Computed values

Compound & Symmetry & Case & Theory & Calculated band gap [eV] \\
\hline
C10H12N2 & P-1 & - & LDA & 2.89 \\
Ba3ZnAs2O & P4/mmm & at 0.5 GPa & PBE0 & 1.79 \\
Co2Cu2Al3 & I4mm, No. 107 & - & PBEsol+DMFT & 0.00 \\
C24H16F4I2N2 & P-1, No. 2 & - & HSE06+D3(BJ) & 4.16 \\